DFT results

Within DFT (r2SCAN), Zr4N (Cmce) is found to have a phonon-limited resistivity at 300 K along the best direction in r2SCAN, with any correction for spin-orbit coupling of 47.99 μΩ cm.

Within r2SCAN+rVV10, LiTaO2 (P6_3/mmc) is found to have a density of 9.73 g/cm³, an energy above competing phases of -43 meV/atom and a cohesive energy of 6.55 eV/atom.

Within r2SCAN+rVV10, Ge5Te4Se (I4/mmm) is found to have a density of 6.24 g/cm³, an energy above competing phases of 70 meV/atom and a cohesive energy of 3.34 eV/atom.

La3SCl3 (I4132) was studied in DFT (r2SCAN), where its ratio of the second-greatest to the greatest of the three principal plasma energies equals 1, its share of sunlight that a flat surface absorbs equals 49 %, its transmittance of daylight through a film 10 nm thick equals 66 %, its plasmonic quality −ε1/ε2 at 633 nm equals 0.74, its reflectance at 633 nm equals 52 % and its contrast of the reflectance between polarisations at 633 nm equals 0 points.

Within DFT (r2SCAN), Hf2TiCo2Si3 (Cmcm) (remark: the magnetic order is undecided) is found to have a largest atomic moment of 0.71 μB, a magnetisation of 0.00 T, a size of the spin polarisation at Fermi level of 0.00 % and a lead of parallel spins over the best other order of -1 meV per magnetic atom.

Within Boltzmann equation in the hybrid HSE06, K2HgSe2 (I4/mmm) is found to have a share of the lattice thermal conductivity that is tunnelling between modes at 300 K by the Boltzmann equation in HSE06 of 6.29 %, a ratio of the best direction's lattice thermal conductivity to the worst's at 300 K by the Boltzmann equation in HSE06 of 1.18, a lattice thermal conductivity in its worst direction at 300 K by the Boltzmann equation in HSE06 of 1.10 W/(m K), a mean width of the phonons, as a share of their frequency, at 300 K by the Boltzmann equation in HSE06 of 4.75 % and a mean lattice thermal conductivity in HSE06 at 300 K of 1.23 W/(m K).

Within r2SCAN+rVV10, La2OSe2 (P2_1/c) is found to have a shear modulus of 33 GPa and a Young's modulus of 87 GPa.

Within r2SCAN+rVV10, SmAsTe (Pnma) (remark: 4f moments left out) is found to have a magnetic moment of 0.0 μB per atom.